Computed values

Task: estimate the rVV10 result for a 2D sheet of AsCo2Te2 (180°-twisted bilayer, Te-on-Te stacking).
Answer: vacuum work function 4.75 eV

Task: estimate the r2SCAN result for W4BC [P2/c] (1 + 1 superlattice).
Answer: DOS within ~0.4 eV of E_F 0.419 states/eV per atom

Task: estimate the PBEsol result for Ge3S2Se2Sn3Te2 [Pmn21] ((2,2) superlattice).
Answer: volume per atom 24.9 Å³/atom

Q: What does PBEsol give for AsBiGe2P2Sn2Zn2 [P1] ((2,2) superlattice)?
A: The volume per atom is 22.7 Å³/atom.

Q: What does r2SCAN give for CuNiPdTa [P21/m] ((1,1) superlattice)?
A: The heat of formation is -0.21 eV atom⁻¹.

Q: What does TPSS give for PSb2Y3 [I4/mmm] (remark: doubtful: it includes the strain energy of another functional's geometry)?
A: The heat of formation is -1.35 eV atom⁻¹.

Q: What does PBEsol+DMFT give for AlNiPdPt [Pmmm]?
A: The maximum dynamically screened moment of a d shell in the paramagnetic state is 0.387 μB, the highest instantaneous on-site magnetic moment of the d electrons is 1.034 μB and the m*/m_band is 1.942.

Q: What does TASK give for CsPbP [R3m]?
A: The m_e* is 0.22 m_e.

Task: estimate the optB86b-vdW result for Cr2Fe2GaInRu2 [P-4m2] ((1,1) superlattice).
Answer: DOS within ~0.4 eV of E_F 0.996 states/eV per atom, spin polarization near E_F 66.04 % and maximum local spin moment 1.840 μB

Q: What does PET-OMAD-S (machine-learned potential) give for AsCa2PSn2 [P4mm]?
A: The Hill-averaged shear modulus G_H is 19.99 GPa, the VRH-averaged elastic modulus E is 52.40 GPa, the elastic constant C11 is 78.35 GPa, the elastic constant C12 is 48.45 GPa, the elastic constant C13 is 15.59 GPa and the elastic constant C33 is 99.62 GPa.

Q: What does HSE06+BSE give for CaO4Sb2 [C2/m]?
A: The 50th-percentile optical transition energy is 5.786 eV.

Q: What does PBEsol give for KNaPo [P4/nmm]?
A: The heat of formation is -0.84 eV atom⁻¹.

Q: What does PBEsol give for barium acetylide (BaC2) [C2/m]?
A: The volume per atom is 22.5 Å³/atom.

Q: What does PET-OMat-S (machine-learned potential) give for Fe2PtPdGe2 [P4mm]?
A: The volume per atom is 14.3 Å³/atom.

Task: estimate the r2SCAN result for Pd2PtYb [P4/mmm].
Answer: density ρ 14.74 g/cm³

Task: estimate the r2SCAN result for CaHMnSb [P4/nmm] (remark: not the ground state).
Answer: net spin moment 0.87 μB/atom

Q: What does r2SCAN give for Al2Sn3Sr2 [C2/m]?
A: The density ρ is 4.997 g/cm³, the average nearest-neighbor distance is 3.029 Å, the lattice constant a is 11.86 Å, the cell parameter along the b axis is 4.472 Å, the unit-cell parameter c is 7.749 Å and the lattice parameter β (conventional cell) is 108.8 deg.

Task: estimate the GLLB-SC result for BaCaSTe [P21/m].
Answer: hole effective mass (harmonic mean over directions) 0.563 m_e

Q: What does HSE06+D3(BJ) give for BiSeCl [P63mc]?
A: The calculated band gap is 1.88 eV.

Q: What does LDA give for rutile germanium oxide?
A: The heat of formation is -2.06 eV atom⁻¹.
In the lab, it shows a formation enthalpy of -580.2 kJ/mol (crII, 298.15 K).

Task: estimate the PET-OMAD-S (machine-learned potential) result for GePtSn2Sr [I4mm].
Answer: volume per atom 23.7 Å³/atom

Task: estimate the SevenNet-l3i5 (machine-learned potential) result for CuNbNi [Pma2] ((2,2) superlattice).
Answer: heat of formation -0.07 eV atom⁻¹

Q: What does r2SCAN give for IrPb2 [Fm-3m]?
A: The DOS within ~0.4 eV of E_F is 0.420 states/eV per atom.

Q: What does PBEsol give for SrPbH2O2ClBr [P3m1] (1 + 1 superlattice)?
A: The transverse elastic wave velocity in the polycrystal is 1.681 km s⁻¹ and the elastic-constant Debye temperature T_D is 211.2 K.